Calculated properties

Within DFT-r2SCAN, CsNaLiGaAs₂ (Pbcm) is found to have a cell volume per atom of 25.3 Å³ per atom.
Within HSEsol, Ca₇Zn₁₆GeSb₁₆ (C2/m) is found to have an enthalpy of formation of -0.47 eV per atom.
Within the study of doping limits (r2SCAN+rVV10, against HSE06's band edges), In₂GeTeSe (P3m1) is found to have a p-type doping limit above the VBM of -0.47 eV.
PbSnTe₂ (Pmc2₁) was studied in r2SCAN+rVV10, where its cell volume per atom equals 33.0 Å³ per atom.